* Hf₃Ba₄S₁₀ (I4/mmm), hole-type charge carriers: HSE06 + SOC thermopower S with 1e+18 carriers/cm³ at 600 K 729 μV K⁻¹, thermopower S with 1e+19 carriers/cm³ at 600 K 531 μV K⁻¹, thermopower S with 1e+20 carriers/cm³ at 600 K 334 μV K⁻¹, thermopower S with 1e+21 carriers/cm³ at 600 K 143 μV K⁻¹
* LiPdAlF6 (P-31c): r²SCAN and HSE06 ion-clamped dielectric constant 2.34, ionic permittivity 3.35, index of refraction (n) 1.53, Δn 0.010, normal-incidence reflectance below the band gap 0.044, α_e 7.22 Å³ per formula unit
* Al₁₁O₁₅N (P1): r2SCAN (remark: without LO-TO splitting) top zone-centre optical mode 935 cm-1
* NiW₂B₂ (Immm): PBEsol + SOC λ 0.22, proportion of the total e-ph coupling strength λ carried by the three lowest-lying branches 33 %, superconducting T_c 0.00 K, superconducting Tc from anisotropic theory 0.00 K, phonon-enhanced Sommerfeld coefficient 3.6 mJ/(K² mol of formula units), DOS at E_F summed over both spin channels 0.25 per eV per atom
* Ni₂Y₂O₇ (Fd-3m): r²SCAN+U theoretical E_g^dir 1.03 eV
* Cu₃K₃P₂ (R-3m), hole-type charge carriers: r²SCAN + SOC (remark: The undoped crystal's own electrons and holes change the coefficient by 10 μV/K or more up to 10¹⁸ per cm³ at 900 K, and the second set's often at heavier doping and lower temperature too. Those values hang on the gap, and on giving electrons and holes the same relaxation time. r2SCAN usually makes a gap too narrow. HSE06 gives these bands a gap of 2.08 eV) thermopower S with 1e+18 carriers/cm³ at 600 K 740 μV K⁻¹, thermopower S with 1e+19 carriers/cm³ at 600 K 542 μV K⁻¹, thermopower S with 1e+20 carriers/cm³ at 600 K 346 μV K⁻¹, thermopower S with 1e+21 carriers/cm³ at 600 K 168 μV K⁻¹
* Na2Cu(NO3)4 (P21/c): r2SCAN rms vibrational amplitude of sodium along a single axis at T = 298 K 0.165 angstrom, rms vibrational amplitude of copper along a single axis at T = 298 K 0.131 angstrom, rms vibrational amplitude of nitrogen along a single axis at T = 298 K 0.140 angstrom, rms vibrational amplitude of oxygen along a single axis at T = 298 K 0.172 angstrom
* rock-salt SnTe, conduction electrons: r²SCAN + SOC (remark: The undoped crystal's own electrons and holes change the coefficient by 10 μV/K or more up to 10¹⁸ per cm³ at 300 K, up to 10¹⁹ at 600 K and up to 10²⁰ at 900 K, and the second set's often at heavier doping and lower temperature too. Those values, of which some even have their sign reversed, hang on the gap, and on giving electrons and holes the same relaxation time. r2SCAN usually makes a gap too narrow. HSE06 gives these bands a gap of 0.06 eV) thermopower S with 1e+18 carriers/cm³ at 600 K 56 μV K⁻¹, thermopower S with 1e+19 carriers/cm³ at 600 K -120 μV K⁻¹, thermopower S with 1e+20 carriers/cm³ at 600 K -228 μV K⁻¹, thermopower S with 1e+21 carriers/cm³ at 600 K -121 μV K⁻¹